Calculated properties

triclinic Sc3AuO6 in P-1 / MACE-MPA-0 (machine-learned potential) / formation energy: -2.78 eV atom⁻¹
D019 Mn3Ga / PBEsol / formation energy: -0.01 eV atom⁻¹
hexagonal PdTiNi2Ge2 in P-6m2 / RPA@r2SCAN / formation energy: -0.22 eV atom⁻¹
orthorhombic Sb2S2Se in Immm / HSE06 (remark: doubtful: it includes the strain energy of another functional's geometry) / formation energy: -0.14 eV atom⁻¹
tetragonal Fe5CoNi2 in I4/mmm / PBEsol / formation energy: 0.03 eV atom⁻¹
hexagonal LaF3 in P63/mmc / LAK (remark: doubtful: it includes the strain energy of another functional's geometry) / formation energy: -4.67 eV atom⁻¹ [lab value: LaF3 (P-3c1): formation enthalpy = -1761 kJ/mol (298 K)]
Ge2Sn2Se3Te in P4mm / PBEsol / formation energy: -0.28 eV atom⁻¹
rhombohedral MnAgF6 in R-3 / PBEsol / formation energy: -1.86 eV atom⁻¹